Calculations on decomposition of adsorbed Ru(CO)5 to adsorbed Ru(CO)4 and adsorbed CO on Ru(0001) with 10.1 preadsorbed O atoms per nm² (in-plane cell area 1.59 nm²) with harmonic transition-state theory on RPBE//rev-vdW-DF2 (remark: may be too fast, as any rise to the separated fragments isn't counted) yield a log10(s_r) at 300 °C, with s_r the reactive sticking coefficient without blocking by the layer of -7.9. With harmonic transition-state theory on RPBE//rev-vdW-DF2, we obtain for the reaction HCOOH* → COOH* + H* on Ir(211) precovered with 1.6 (Cp) per nm² (1.82 nm² cell) (remark: any barrier to entering the layer is left out) a log10(s_r) at 300 °C, with s_r the reactive sticking coefficient without blocking by the layer of -3.0.